First-principles data

GaInCu₂Pd₄ (I4/mmm, no. 139) / LAK / V/N: 15.6 Å^3/atom